{"formula": "O + Ga system (two neutral atoms in free space)", "case": "lowest electronic state found, head-on collision, by centre-of-mass energy", "xc": "scalar-relativistic PBE0", "remark": "not checked against measurements", "r_min(E = 1000 eV) [angstrom]": 0.3937, "r_min(E = 3000 eV) [angstrom]": 0.2505}
{"formula": "Si + Mn system (two neutral atoms in free space)", "case": "lowest electronic state found, head-on collision, by centre-of-mass energy", "xc": "scalar-relativistic ωB97M-V", "remark": "not checked against measurements", "r_min(E = 1 eV) [angstrom]": 1.760, "r_min(E = 3 eV) [angstrom]": 1.633, "r_min(E = 10 eV) [angstrom]": 1.397, "r_min(E = 30 eV) [angstrom]": 1.154, "r_min(E = 100 eV) [angstrom]": 0.898, "r_min(E = 300 eV) [angstrom]": 0.674}
{"formula": "an isolated pair of neutral Ge and Pb atoms", "case": "lowest electronic state found, head-on collision, by centre-of-mass energy", "xc": "scalar-relativistic r²SCAN", "remark": "not checked against measurements; lacks spin-orbit coupling, which matters here", "r_min(E = 1 eV) [angstrom]": 1.952, "r_min(E = 3 eV) [angstrom]": 1.847, "r_min(E = 10 eV) [angstrom]": 1.655, "r_min(E = 30 eV) [angstrom]": 1.430, "r_min(E = 100 eV) [angstrom]": 1.166}
{"formula": "Mg + Al system (two neutral atoms in free space)", "case": "lowest electronic state found, head-on collision, by centre-of-mass energy", "xc": "scalar-relativistic MP2", "remark": "not checked against measurements", "r_min(E = 1000 eV) [angstrom]": 0.3557, "r_min(E = 3000 eV) [angstrom]": 0.2187}
{"formula": "Cr + Pd system (two neutral atoms in free space)", "case": "lowest electronic state found, head-on collision, by centre-of-mass energy", "xc": "scalar-relativistic LDA", "remark": "not checked against measurements", "r_min(E = 1 eV) [angstrom]": 1.688, "r_min(E = 3 eV) [angstrom]": 1.613, "r_min(E = 10 eV) [angstrom]": 1.460, "r_min(E = 30 eV) [angstrom]": 1.259, "r_min(E = 100 eV) [angstrom]": 1.022, "r_min(E = 300 eV) [angstrom]": 0.806}
{"formula": "H + F system (two neutral atoms in free space)", "case": "lowest electronic state found, head-on collision, by centre-of-mass energy", "xc": "scalar-relativistic MP2", "remark": "not checked against measurements", "r_min(E = 1000 eV) [angstrom]": 0.0823}
{"formula": "an isolated pair of neutral H and Fe atoms", "case": "lowest electronic state found, head-on collision, by centre-of-mass energy", "xc": "scalar-relativistic CCSD(T)", "remark": "not checked against measurements; less sure, as one determinant describes the pair poorly", "r_min(E = 1 eV) [angstrom]": 1.084}
{"formula": "C + Br system (two neutral atoms in free space)", "case": "lowest electronic state found, head-on collision, by centre-of-mass energy", "xc": "scalar-relativistic PBE0", "remark": "not checked against measurements", "r_min(E = 1000 eV) [angstrom]": 0.3807, "r_min(E = 3000 eV) [angstrom]": 0.2336}
{"formula": "In + W system (two neutral atoms in free space)", "case": "lowest electronic state found, head-on collision, by centre-of-mass energy", "xc": "scalar-relativistic CCSD(T)", "remark": "not checked against measurements; lacks spin-orbit coupling, which matters here", "r_min(E = 1 eV) [angstrom]": 2.144, "r_min(E = 3 eV) [angstrom]": 2.023, "r_min(E = 30 eV) [angstrom]": 1.530, "r_min(E = 100 eV) [angstrom]": 1.237}
{"formula": "isolated neutral Ru–Ru atom pair", "case": "lowest electronic state found, head-on collision, by centre-of-mass energy", "xc": "scalar-relativistic ωB97M-V", "remark": "not checked against measurements", "r_min(E = 1000 eV) [angstrom]": 0.686, "r_min(E = 3000 eV) [angstrom]": 0.4875}
{"formula": "Cr + Ta system (two neutral atoms in free space)", "case": "lowest electronic state found, head-on collision, by centre-of-mass energy", "xc": "scalar-relativistic MP2", "remark": "not checked against measurements; lacks spin-orbit coupling, which matters here; less sure, as one determinant describes the pair poorly; far from CCSD(T), as second order isn't enough", "r_min(E = 1 eV) [angstrom]": 1.414, "r_min(E = 3 eV) [angstrom]": 1.391, "r_min(E = 10 eV) [angstrom]": 1.328}
{"formula": "Ru + Rh system (two neutral atoms in free space)", "case": "lowest electronic state found, head-on collision, by centre-of-mass energy", "xc": "scalar-relativistic Hartree-Fock", "remark": "not checked against measurements", "r_min(E = 3000 eV) [angstrom]": 0.4913}